{"formula": "3C-CSi", "sg": "F-43m, no. 216", "case": "interstitial As, at the global minimum of its migration energy profile", "xc": "r²SCAN", "remark": "a rival form or path lies close; not checked against measurements", "relaxation volume (charge +1, Fermi level at the valence band top) [Å³]": 28.1, "relaxation volume (charge +1, Fermi level at the conduction band bottom) [Å³]": 27.6}